DFT results

r2SCAN meta-GGA gives Sc5NbRu8In2 [P2/m] a mean distance from the Nb site to its 8 nearest neighbours of 2.697 Å.
r2SCAN meta-GGA gives TaNb2Mo8 [#12] a mean distance from the Nb site to its 8 nearest neighbours of 2.779 Å.